Computed values

LAK + Landauer transport gives RuAl (CsCl structure) Σ3 (111)[1-10] STGB containing Al substituted for Ru (3.24 solute atoms/nm²) (remark: the same calculation in r2SCAN missed its lab check on pure metals' clean boundaries; may not be converged) a specific resistance added to the clean boundary's of 0.91 fΩ m², a specific resistance of 2.43 fΩ m², a mean electron reflection probability of 77.2 % and a Landauer conductance per area of 0.3170 ×10¹⁵ S/m².

rev-vdW-DF2 gives a stack of MoSe2, MoSe2 and WSe2 (bottom to top) in AbA BcB AbA stacking (sites lettered from the bottom, anions in capitals, strained to a common lattice) (remark: not checked against measurements) a spacing between the facing atomic planes of layers 1 and 2 (from the bottom) of 3.154 Å and a spacing between the facing atomic planes of layers 2 and 3 (from the bottom) of 3.166 Å.

r2SCAN+rVV10 gives CF2 adsorbed on bare bixbyite Y2O3(111) (coverage 0.52 per nm², intact) (remark: at best metastable, as a reacted form is lower in r2SCAN+rVV10) a net Bader charge on the adsorbate of -0.25 e and a vacuum level shift on adsorption of 0.39 eV.

PBEsol on HSE06 geometries predicts that substitutional Fe on the Zr site in monoclinic zirconium dioxide (space group P21/c, #14) (charge +1, spin 5/2, about C1 symmetry, nucleus: Fe with 6 O at 1.80 to 2.22 Å, part of the defect and with the most spin) (remark: transition-metal guests' couplings missed their lab check; not a gapped ground state in this method; the orbital term is left out, and may be large) has an isotropic ⁵⁷Fe hyperfine coupling a of -9.20 MHz and an axial ⁵⁷Fe hyperfine coupling b (A∥ = a + 2b) of 2.91 MHz.

DFT (r2SCAN) predicts that interstitial O at the coincidence interface of Al-terminated θ-CuAl2(001) with O-terminated α-quartz SiO2(0001) (A = 1.08 nm² per solute, coincidence lattice of 3:5 surface meshes, azimuthal rotation 15°, SiO2 strained by 3.5% and -0.4%) (remark: not checked against measurements; an idealized interface, with no sites tried inside the SiO2; the partner has distorted; the conductor would break within itself first; the fracture surfaces are metastable; the bare oxygen-rich face may have a lower form) has a free-surface segregation energy from an interstitial site in bulk CuAl2 (negative if bound) (solute on the CuAl2 fracture surface) of -0.63 eV.

r2SCAN+rVV10 gives an adatom of H on free-standing monolayer 1T-HfSe2 (remark: the same atoms are lower as another defect; such values missed their lab check) a transition level above valence band (+1/-1) of 0.80 eV, a transition level below conduction band (+1/-1) of 0.15 eV and a transition level relative to the vacuum level (+1/-1) of -5.10 eV.

r2SCAN-D4//PBE0-D3(BJ) predicts that the gas-phase reaction Mo(CO)5(thf) → Mo(CO)4(thf) + CO (thf: tetrahydrofuran) (remark: this method missed its lab check) has a bond dissociation enthalpy at 298 K of 153.5 kJ/mol.

B3LYP-D4/C-PCM with no outer waters gives [SiF2(OH)2] in water (tetrahedral geometry, singlet state) a O-H bond length of the most positive H of 0.970 Å, a zero-point energy of 88.6 kJ/mol and a coordination number of Si of 4.

BEEF-vdW on rev-vdW-DF2 geometries gives an ordered monolayer of the carboxylic acid C7H5F9O2 (R-COOH → RCOO* + ½ H2, R = 1H,1H,2H,2H-perfluorohexyl) on bare Cu(111) (3.04 molecules per nm², 1 per cell) (remark: not checked against measurements) a reaction energy per molecule (from the uncoated surface and the gas, negative if favourable) of -0.86 eV and a work function of the uncoated surface of 4.97 eV.

r2SCAN with HSE06 band edges predicts that Y on Si's site in Si2ON2 (space group Cmc21) (in the growth that favours it most, with chemical potentials relative to the elements of -4.18 eV for Y and -1.6 eV for Si) (remark: not converged with the cell's size; an unsure finite-size correction; not checked against measurements) has a formation energy with Fermi level at valence band top (charge +3) of 4.26 eV.

r2SCAN+rVV10 gives the removal of one surface atom as AlO(g) on clean NiAl(110) surface after uptake of 1.1 O atoms/nm² (surface area of 0.92 nm² per cell) (remark: not checked against measurements; an upper bound) a removal energy (at the easiest site found, with any ligands taken from the surface) of 7.01 eV.

r2SCAN on r2SCAN+rVV10 geometries gives an N atom (bonded to H, and to O of the surface; accepting 2 H bonds from O) of intact adsorbed NH on hydroxylated α-Al2O3(0001), with 15.3 bridging OH per nm² (coverage 0.73 per nm²) (remark: at best metastable, as a reacted form is lower; less sure, as electrons probably drifted into a level that the hole pulls down) a Bader charge of N (with the core hole, counting its charge) of -0.64 e and an adsorbate's gain of Bader electrons with the core hole (which overstates the charge transfer) of 0.59.

hybrid DFT (HSE06) gives Cr migration by the interstitial mechanism in alpha-quartz SiO2 (space group P3221) (path: the lowest for long-range travel along one line, charge +2) (remark: the supercell may bias an open shell's anisotropy; not checked against measurements) a slope of the migration barrier with tensile biaxial strain in the (001) plane of -25 meV/%, a slope of the migration barrier with tensile strain under uniaxial stress along [100] (minimum over orientations) of -27 meV/% and a slope of the migration barrier with tensile strain under uniaxial stress along [100] (maximum over orientations) of -4 meV/%.

r2SCAN with semicore states predicts that an In atom (bonded to 5 O at 2.05 to 2.33 Å) in amorphous In-Ga-Zn-O (In:Ga:Zn = 10:1:1) (quenched structure 2, no defects) (remark: such values missed their lab check, which had only other elements; a learned potential made the glass) has a quadrupole coupling C_Q of ¹¹⁵In of -179 MHz.

hybrid DFT (HSE06) gives N_O in amorphous In-Ga oxide (In:Ga = 2:1) (at an O site with original In–O bond lengths of 2.08, 2.14, 2.15 and 2.40 Å) (remark: a learned potential made the glass; not checked against measurements, and a related check on crystals missed; the RPA puts such levels lower in energy; one site in one model) a transition level below conduction band (+1/-1) of 0.90 eV.

r2SCAN+rVV10 predicts that the reaction N-H* + Mo(cht)(CO)3 → N-Mo(CO)3(cht·H)* (Mo(cht)(CO)3 = tricarbonyl(cycloheptatriene)molybdenum) on amorphous Si3N4 with 4.3 NH2 and 4.3 NH per nm² (1.16 nm² cell) (remark: one patch of a glass that a learned potential made; the slab has a lower form) has a Bader charge of the reacting N atom at the transition state of -1.71 e, a Bader charge of the reacting H atom at the transition state of 0.28 e, a Bader charge of the reacting Mo atom at the transition state of 1.56 e and a Bader charge of the reacting C atom at the transition state of -0.23 e.